Calculated properties

r2SCAN run on PtRuF6 (P312), on the lattice of NiRuF6 finished: calculated band gap = 0.00 eV
HSE12s run on Ni2AuCuSn4 (P-31m, #162) finished: calculated band gap = 0.00 eV
HSE12s run on HgAl2Po4 (I-4, #82) finished: calculated band gap = 0.89 eV
r2SCAN-L run on PbS (P63mc, #186), -1% biaxial strain in the (0001) plane finished: calculated band gap = 0.68 eV; vs lab value: unstrained PbS (cubic, Fm-3m): band gap = 0.41 eV (298 K)